4H-SiC [P63mc] / HSE / theoretical maximum gap around the Fermi energy 3.146 eV / theoretical highest occupied to lowest unoccupied eigenvalue gap 3.146 eV; vs measured: band gap = 3.2 eV (4H, indirect)
ordered ZnS$_{0.8}$Te$_{0.2}$ [No. 82] / HISS / electron effective mass m* 0.19 m₀
Mo$_2$TaSe$_3$S$_3$ [No. 8] / r2SCAN+D3(BJ) / crystallographic density D$_x$ 6.613 g/cc / average nearest-neighbor distance 2.450 Å / cell length a 17.13 Å / unit-cell parameter b 3.300 Å / unit cell dimension c 6.527 Å / β angle of the conventional unit cell 106.1 degrees
Mn$_2$PbO$_6$ [No. 162], vanadium substituting for manganese, site fraction 1/6 / r²SCAN (remark: not the ground state) / substitution energy E$_{sub}$ -2.16 eV
monazite-type CaSO$_4$ [No. 14], neutral oxygen monovacancy (V$_{\mathrm{O}}$) (site 1 of 4), 24-site supercell, all Δμ = 0 relative to the elemental phases / HSE / ΔE$_f$ 3.18 eV
Sn$_4$CuCo$_2$ [No. 166], (10-11) surface plane, d$_{slab}$ = 10.5 Å / r²SCAN / theoretical bandgap 0.00 eV
ZrHf$_2$Se$_6$, neutral selenium monovacancy (V$_{\mathrm{Se}}$) (next to 2 Hf and 1 Zr) in a sheet, 27-atom supercell / HSE / theoretical maximum gap around the Fermi energy 1.491 eV
Rb2LiIrH6 [P-3m1], (11-20) surface, 11.8 Å film / r²SCAN / electron affinity (EA) 1.30 eV